r2SCAN gives B3 S6 Sb1 (space group #9) a volume of 28.8 Å³/atom.

r2SCAN+rVV10 predicts that Ag1 Cs2 I6 Sc1 (space group #225) has a volume of 40.3 Å³/atom.

rev-vdW-DF2 predicts that Br2 Se1 Th1 (space group #12) has a volume of 29.4 Å³/atom.

r2SCAN predicts that C1 Hf2 N4 (space group #14) (treated as non-magnetic) has a volume of 11.7 Å³/atom.

r2SCAN gives Os7 Si1 (space group #187) a volume of 13.9 Å³/atom.

r2SCAN predicts that Be4 Mo1 Ni5 (space group #123) has a volume of 9.5 Å³/atom.

r2SCAN predicts that Li1 Te2 Y1 (space group #141) has a volume of 29.1 Å³/atom.

r2SCAN predicts that Be3 Co4 P1 (space group #139) has a volume of 8.7 Å³/atom.

r2SCAN+U predicts that Al2 B1 Cr1 O6 (space group #1) has a volume of 8.5 Å³/atom.

r2SCAN gives As4 Ca1 Fe4 Li1 (space group #123) a volume of 18.2 Å³/atom.

r2SCAN gives Br4 K1 Sc1 (space group #59) a volume of 33.8 Å³/atom.

r2SCAN predicts that Au3 Cd3 Ga1 (space group #167) (treated as non-magnetic) has a volume of 19.8 Å³/atom.